Computed values

Q: What does transition-state theory on rev-vdW-DF2//r²SCAN+rVV10 (no better than guessing on published processes) give for the initial uptake of MoCl5 after the inhibitor acetylacetone (enol) (100 Pa; a layer with a one-molecule gap in each cell wherever it stays) on bare Mo(110) surface against an AlN(0001) surface with mixed NH2/NH3 termination, three NH2 for every NH3 on the top Al atoms (precursor gas at 10 Pa) (remark: this method missed its lab check on sticking probabilities; first steps on ideal surfaces, not a film's selectivity; this approach missed its lab check on selectivity; uptake on AlN may be too low; uptake on Mo(110) may be too high)?
A: The log10 of the ratio of the uptake rate on Mo(110) to that on AlN at 250 °C is 4.6 and the log10 of the ratio of the uptake rate on Mo(110) to that on AlN at 400 °C is 4.7.